Computed values

formula	symmetry	case	functional	remark	result	lab value
C2YZr	P4/mmm	-	HSE06	-	density of states within about 0.2 eV of the Fermi level 0.397 states/eV per atom; mean Fermi velocity 6.888 10⁵ m/s	-
MgZn5	R32	-	LDA	-	density of states within about 0.2 eV of the Fermi level 0.238 states/eV per atom	-
AlAuGa2Ge2Sc3	Amm2	-	LDA	-	density of states within about 0.2 eV of the Fermi level 0.470 states/eV per atom	-
LaCuO3	R-3c	+2.4% uniaxial strain along [11-20]	r²SCAN	-	density of states within about 0.2 eV of the Fermi level 0.255 states/eV per atom; energy relative to the unstrained cell 3.122 meV/atom; uniaxial stress, positive in tension 3.974 GPa	-
AlB	R3m	-	r²SCAN+SOC	-	density of states within about 0.2 eV of the Fermi level 0.175 states/eV per atom; mean Fermi velocity 12.58 10⁵ m/s	-
Cu3Ru3W2	Amm2	-	PBEsol	-	density of states within about 0.2 eV of the Fermi level 0.656 states/eV per atom; shear modulus (Hill average) 113.3 GPa; Young's modulus (Hill average) 299.3 GPa; Poisson's ratio (Hill average) 0.321; longitudinal speed of sound in a polycrystal 5.628 km/s; transverse speed of sound in a polycrystal 2.892 km/s	-
L11 CuPt	-	at a pressure of 6 GPa	TPSS	-	density of states within about 0.2 eV of the Fermi level 0.408 states/eV per atom; mean Fermi velocity 7.688 10⁵ m/s	-
CGe9	R3m	under uniaxial strain of -0.8% in the [0001] direction	PBEsol	-	density of states within about 0.2 eV of the Fermi level 0.079 states/eV per atom; energy relative to the unstrained cell 0.675 meV/atom; uniaxial stress, positive in tension -1.305 GPa	-
Ca2NiPt3	R-3m	-	HISS	-	density of states within about 0.2 eV of the Fermi level 0.585 states/eV per atom	-
GaInLa	P3m1	-	AM05	-	density of states within about 0.2 eV of the Fermi level 0.539 states/eV per atom; mean Fermi velocity 4.524 10⁵ m/s	-
CuLa2Pt	Amm2	-	r²SCAN	-	density of states within about 0.2 eV of the Fermi level 0.904 states/eV per atom; mean Fermi velocity 3.957 10⁵ m/s	-
BaCuGe2Pt	I-4m2	-	optPBE-vdW	-	density of states within about 0.2 eV of the Fermi level 0.579 states/eV per atom	-
BaLaO6Sn2	Fm-3m	-	PBEsol	doubtful: the average over energy may be far from the value at the Fermi level itself, and can even change the other way	density of states within about 0.2 eV of the Fermi level 1.936 states/eV per atom	-
CuHfPdPt	I-4m2	(001) in-plane biaxial strain of +0.8%	rMS-RPBEl	-	density of states within about 0.2 eV of the Fermi level 0.356 states/eV per atom; mean Fermi velocity 5.671 10⁵ m/s; energy relative to the unstrained cell 1.371 meV/atom; mean in-plane stress, positive in tension 2.105 GPa	-
CrB-type BNb	-	(010) in-plane biaxial strain of +3%	r²SCAN	-	density of states within about 0.2 eV of the Fermi level 0.220 states/eV per atom; mean Fermi velocity 5.742 10⁵ m/s; energy relative to the unstrained cell 38.00 meV/atom; mean in-plane stress, positive in tension 16.92 GPa	-
Si2TaTi	P2/m	in the TiTaAl2 lattice	BLYP	-	density of states within about 0.2 eV of the Fermi level 0.881 states/eV per atom; mean Fermi velocity 3.852 10⁵ m/s	-
Ni3Ti2	C2/m	-	WC	-	density of states within about 0.2 eV of the Fermi level 0.938 states/eV per atom	-
CaRhSn3	I4mm	-	r²SCAN	-	density of states within about 0.2 eV of the Fermi level 0.381 states/eV per atom; Drude plasma energy (mean over directions) 3.978 eV; Drude plasma energy (in the basal plane) 3.634 eV; Drude plasma energy (along c) 4.591 eV; resistivity times mean free path, ρλ (mean over directions) 21.24 10⁻¹⁶ Ω m²; resistivity times mean free path, ρλ (in the basal plane) 25.34 10⁻¹⁶ Ω m²	-
Cu2Sb-type AlGeMn	P4/nmm	at a pressure of 15 GPa	r²SCAN+rVV10	-	density of states within about 0.2 eV of the Fermi level 0.276 states/eV per atom; spin polarisation near the Fermi level 30.50 %; largest spin moment on one atom 2.292 μB	AlGeMn (Cu2Sb type, P4/nmm) at ambient pressure: ordered moment 1.7 μB (for Mn, M(I) site)
CuHfPdRh	Pmmm	-	LDA	-	density of states within about 0.2 eV of the Fermi level 0.218 states/eV per atom; mean Fermi velocity 3.442 10⁵ m/s	-
Ca2Cu3Sb	R-3m	-	PBEsol+SOC	-	density of states within about 0.2 eV of the Fermi level 0.478 states/eV per atom	-
AuInSc2	P4/mmm	at a pressure of 2 GPa	HISS	-	density of states within about 0.2 eV of the Fermi level 0.352 states/eV per atom	-
Ba2O6SnTa	P4/mmm	at a pressure of 12 GPa	r²SCAN-L	-	density of states within about 0.2 eV of the Fermi level 0.294 states/eV per atom	-
NbFeCoSi	F-43m	-	optB88-vdW	-	density of states within about 0.2 eV of the Fermi level 0.324 states/eV per atom; mean Fermi velocity 2.482 10⁵ m/s; spin polarisation near the Fermi level 89.68 %; largest spin moment on one atom 1.083 μB	-